According to PET-OMAD-S (machine-learned potential), Zr at the Y position (Zr<sub>Y</sub>) in YRhPtSi<sub>2</sub> (Cmme) (substituted fraction x = 1/6) has a substitutional energy of 0.86 eV.
According to PET-OMat-S (machine-learned potential), Fe at the Ru position (Fe<sub>Ru</sub>) in NbRu<sub>2</sub>Cu (P4/mmm) (substituted fraction x = 1/16) has a substitutional energy of 0.08 eV.
At the PET-OMat-S (machine-learned potential) level, Li at the Pd position (Li<sub>Pd</sub>) (next to 2 Cu, 3 In and 7 Pd) in Pd<sub>4</sub>CuIn (C2/m) (substituted fraction x = 1/24) shows a substitutional energy of -0.60 eV.
According to optB88-vdW, Cd at the In position (Cd<sub>In</sub>) (3-fold site) in In<sub>2</sub>S (R-3m) (substituted fraction x = 1/16) (remark: doubtful: it includes the strain energy of another functional's geometry) has a substitutional energy of -0.22 eV.
At the r²SCAN level, P at the N position (P<sub>N</sub>) in Hf<sub>6</sub>InN (R-3) (substituted fraction x = 1/4) (remark: doubtful) shows a substitutional energy of 2.39 eV.
At the DFT-LDA level, Hg_Cd in perovskite CdCsF3 (1 in 7) (remark: doubtful: it includes the strain energy of another functional's geometry) shows a substitutional energy of 2.18 eV.
At the GGA-PBEsol level, Mo at the Ta position (Mo<sub>Ta</sub>) (site 1 of 3) in TiTa<sub>3</sub>Nb<sub>2</sub>C<sub>3</sub> (P3m1) (substituted fraction x = 1/12) shows a substitutional energy of 0.55 eV.
According to HSE06+D3(BJ), Br at the Te position (Br<sub>Te</sub>) (next to 2 Sb and 1 Sc) in ScSbSe<sub>2</sub>Te (P1) (substituted fraction x = 1/6) has a substitutional energy of 0.25 eV.
According to TM, B substituting for Te (3-fold site) in Mo3Te4 (R-3) (1 in 16) (remark: doubtful: it includes the strain energy of another functional's geometry) has a substitutional energy of 3.23 eV.
At the WC level, Zn at the Au position (Zn<sub>Au</sub>) (8-fold site) in Sr<sub>3</sub>Au<sub>9</sub>Ag<sub>2</sub> (C2/m) (substituted fraction x = 1/18) (remark: doubtful: it includes the strain energy of another functional's geometry) shows a substitutional energy of -0.24 eV.
According to GGA-PBEsol, Zn at the Al position (Zn<sub>Al</sub>) (12-fold site) in Pd<sub>5</sub>Al<sub>6</sub> (C2/m) (substituted fraction x = 1/30) has a substitutional energy of 0.49 eV.
At the HSE level, S at the N position (S<sub>N</sub>) (site 6 of 7) in In<sub>4</sub>Ga<sub>3</sub>N<sub>7</sub> (Cm) (substituted fraction x = 1/21) shows a substitutional energy of 0.47 eV.
According to r²SCAN, Ga at the Al position (Ga<sub>Al</sub>) (site 2 of 2) in In<sub>3</sub>Al<sub>2</sub>Sb<sub>5</sub> (R3m) (substituted fraction x = 1/8) has a substitutional energy of 0.13 eV.
At the GGA-PBEsol level, Se at the O position (Se<sub>O</sub>) (site 2 of 4) in SrBi<sub>2</sub>O<sub>4</sub> (C2/m) (substituted fraction x = 1/16) (remark: doubtful: it includes the strain energy of another functional's geometry) shows a substitutional energy of 1.94 eV.
At the AM05 level, Zn at the Al position (Zn<sub>Al</sub>) (site 1 of 2) in TiPd<sub>4</sub>Al<sub>3</sub> (R-3m) (substituted fraction x = 1/12) (remark: doubtful: it includes the strain energy of another functional's geometry) shows a substitutional energy of 0.59 eV.
According to GGA-PBEsol, P at the Te position (P<sub>Te</sub>) (site 2 of 3) in Sc<sub>3</sub>SiTe<sub>2</sub> (C2/m) (substituted fraction x = 1/12) has a substitutional energy of -0.16 eV.
At the DFT-LDA level, Hf substituting for U in USbTe (P4/nmm) (1 in 8) (remark: doubtful: it includes the strain energy of another functional's geometry) shows a substitutional energy of -0.28 eV.
At the GGA-PBEsol level, Ir substituting for Rh in Rh2CuGe (Fm-3m) (1 in 16) shows a substitutional energy of 0.61 eV.
At the BEEF-vdW level, Si at the Al position (Si<sub>Al</sub>) in RhGa<sub>4</sub>Al (I4/mcm) (substituted fraction x = 1/4) shows a substitutional energy of 0.58 eV.
According to r²SCAN, Ge at the Sn position (Ge<sub>Sn</sub>) (site 1 of 3) in Zn<sub>3</sub>Al<sub>2</sub>Sn<sub>3</sub>N<sub>8</sub> (Pm) (substituted fraction x = 1/6) has a substitutional energy of -0.96 eV.
According to AM05, Sn at the Ta position (Sn<sub>Ta</sub>) in M'-YTaO<sub>4</sub> (P2/c) (substituted fraction x = 1/4) (remark: doubtful: it includes the strain energy of another functional's geometry) has a substitutional energy of 6.68 eV.
At the r²SCAN level, Au at the Ru position (Au<sub>Ru</sub>) in WRu<sub>12</sub> (Im-3) (substituted fraction x = 1/24) shows a substitutional energy of 0.61 eV.
At the PET-OMat-S (machine-learned potential) level, Zr substituting for Hf in MgHfBi (I4/mmm) (1 in 10) shows a substitutional energy of -0.34 eV.
At the r²SCAN level, Sr at the Ba position (Sr<sub>Ba</sub>) in Ba<sub>2</sub>ScPd<sub>4</sub>Sb<sub>3</sub> (C222) (substituted fraction x = 1/6) shows a substitutional energy of 0.02 eV.
At the PET-OMat-S (machine-learned potential) level, Zn at the Cu position (Zn<sub>Cu</sub>) (next to 8 Al and 4 Cu) in AgCu<sub>2</sub>Al<sub>4</sub> (I4mm) (substituted fraction x = 1/10) shows a substitutional energy of 0.43 eV.
According to BEEF-vdW, Ag substituting for Ni in Ti2Ni2Al (P4/mbm) (1 in 12) (remark: doubtful: it includes the strain energy of another functional's geometry) has a substitutional energy of 1.63 eV.
According to SOGGA, W at the Ta position (W<sub>Ta</sub>) in BaTa<sub>2</sub>O<sub>6</sub> (C2/m) (substituted fraction x = 1/12) (remark: doubtful: it includes the strain energy of another functional's geometry) has a substitutional energy of 3.65 eV.
According to MS0, S at the P position (S<sub>P</sub>) in SrGe<sub>2</sub>P<sub>2</sub> (R-3m) (substituted fraction x = 1/14) (remark: doubtful: it includes the strain energy of another functional's geometry) has a substitutional energy of -0.26 eV.
According to r2SCAN+D3(BJ), Se at the S position (Se<sub>S</sub>) in BaMgS<sub>2</sub>O<sub>8</sub> (R-3) (substituted fraction x = 1/8) has a substitutional energy of 3.70 eV.
At the HSE level, Mn substituting for V (site 4 of 4) in HfV8Mo3 (P3m1) (1 in 24) shows a substitutional energy of 1.52 eV.
At the GGA-PBEsol level, Nb substituting for Zr in Zr4RhGe (I422) (1 in 16) shows a substitutional energy of 0.56 eV.
According to MACE-MPA-0 (machine-learned potential), Pt at the Ir position (Pt<sub>Ir</sub>) (site 1 of 3) in La<sub>2</sub>Ir<sub>4</sub>RhGe<sub>3</sub> (C222) (substituted fraction x = 1/12) has a substitutional energy of -0.20 eV.